rVV10 run on Hg3GeS4 (P1) finished: energy of formation = -0.25 eV/atom
MS1 run on KTlH2I4 (I422) finished: energy of formation = -0.59 eV/atom
HSE run on TiMo5Sb2 (P-4m2) finished: energy of formation = -0.12 eV/atom
PET-MAD-S 1.6 (machine-learned potential) run on Zr4Si3Ge (Pm) finished: energy of formation = -0.96 eV/atom
PET-OMat-S (machine-learned potential) run on CsRbBi2S4 (C2) finished: energy of formation = -0.74 eV/atom
MS0 run on In4AsPBi2 (I-4) finished: energy of formation = -0.11 eV/atom
SCAN+rVV10 run on ZrTaAlC (P63mc) finished: energy of formation = -0.68 eV/atom
LDA run on Ba4TlIn3Sb4 (Cm) (remark: doubtful: it includes the strain energy of another functional's geometry) finished: energy of formation = -0.71 eV/atom
GGA-PBEsol run on NiAg3 (Pm-3m) finished: energy of formation = 0.19 eV/atom
r²SCAN run on Ti6HfNb2In3 (Cmmm) finished: energy of formation = -0.17 eV/atom
SevenNet-0 (machine-learned potential) run on Zr3TiN4 (Pmm2) finished: energy of formation = -1.64 eV/atom
MS-PBEl run on SnWS3Se (P3m1) (remark: doubtful: it includes the strain energy of another functional's geometry) finished: energy of formation = -0.21 eV/atom